With HSE06, we obtain for Cu₅AgAl₆Si₁₁P₂₀Se₄ in P1, #1 a calculated direct band gap of 2.11 eV, a bandgap calculated with spin–orbit coupling (SOC) of 1.99 eV, a crystal density of 3.35 g/cm^3 and an energy relative to competing phases of 25 meV/atom.